crystal, system, functional, remark, C_Q(¹⁷O) [MHz], electric field gradient asymmetry parameter
low-density amorphous InGaZnO₄ (5.24 g/cm³), "O atom (bonded to 2 Ga and 1 Zn; 3.74 Å from the defect) at an O vacancy holding one H (charge -1; as H on metal; the missing O was bonded to 2 In and 2 Zn; nearest metals In at 1.5 Å, In at 2.1 Å, Zn at 2.5 Å, Zn at 2.6 Å and Ga at 3.9 Å)", DFT-r2SCAN, "such values missed their lab check; a learned potential made the glass; metals trap two of the electrons, and in HSE06 such forms are almost never as stable as charge +1", 3.88, 0.42